Simulation summary

At the LDA level, Cr2Rh3Pt4 [C2/m] (remark: not the ground state) shows a net spin moment of 0.35 μB per atom.
According to WC, TiVO4 [Pmma] has a net spin moment of 0.16 μB per atom.
At the HSE06 level, Co4Pd [R-3m] (remark: doubtful: the cells may be in different spin or electronic states, so their differences needn't come from the stated change) shows a net spin moment of 1.65 μB per atom.
According to PBEsol, a thin (001)-oriented layer of europium orthovanadate (about 11 Å thick, with Se for the outermost O) (remark: doubtful: the k-mesh, or the interpolation on it, may be too coarse) has a net spin moment of 1.14 μB per atom.
At the r2SCAN level, Mn3FeC4 [Pmm2] shows a net spin moment of 1.10 μB per atom.
According to PBEsol, MgPrGa [P-62m] has a net spin moment of 0.74 μB per atom.
According to LDA, Fe3Ir8 [C2/m] has a net spin moment of 0.61 μB per atom.
At the r²SCAN+D3(BJ) level, an atomically thin sheet of VPtSe3Te [Pm] (1 layer) shows a net spin moment of 0.17 μB per atom.
At the vdW-DF2 level, an atomically thin sheet of Li2ReBr6 [P-31m] (2 layers) (remark: not the ground state) shows a net spin moment of 0.33 μB per atom.
According to HSE06, Sr2IrNiO6 (1 0 0) [I4/m] (5.5 Å film) has a net spin moment of 0.30 μB per atom.
According to LDA, the (001) surface of V [Im-3m] (5.9 Å film) has a net spin moment of 0.27 μB per atom.
According to WC, the (110) surface of L10 CoNi [P4/mmm] (6.9 Å film) has a net spin moment of 1.22 μB per atom.
At the vdW-DF2 level, β-plutonium sesquioxide (10-11) (8.5 Å film) shows a net spin moment of 1.97 μB per atom.
According to HSEsol, the (10-10) surface of GdLa2O3 [P-3m1] (9.2 Å film) has a net spin moment of 1.21 μB per atom.
At the r²SCAN+rVV10 level, CrRh3 [Pm-3m] shows a net spin moment of 0.45 μB per atom.
According to PBEsol, Sc4VFe3O12 [P-1] has a net spin moment of 0.10 μB per atom.
At the LDA level, YMn2PN (1 0 0) [Cmcm] (7.1 Å film) shows a net spin moment of 1.09 μB per atom.
At the PBEsol level, FeCo2Ni2 (0001) [R-3m] (10.1 Å film) shows a net spin moment of 1.45 μB per atom.
According to v2-sregTM, the (0001) surface of RhNi3 [P63/mmc] (4.1 Å film) has a net spin moment of 0.86 μB per atom.
At the HSE06 level, IrCo5 (10-10) [P-62m] (11.3 Å film) shows a net spin moment of 1.79 μB per atom.
At the r2SCAN level, Sc2CoAs (0 1 0) [Amm2] (10.7 Å film) shows a net spin moment of 0.14 μB per atom.
At the r2SCAN level, MnFe2Co3 (1 0 1) [P4/mmm] (10.7 Å film) shows a net spin moment of 2.50 μB per atom.
According to LDA+U+SOC, Mn2NiO8 [P-3] has a net spin moment of 0.18 μB per atom.
According to BEEF-vdW, Mg2Hg4MnZnTe8 [I-42m] has a net spin moment of 0.31 μB per atom.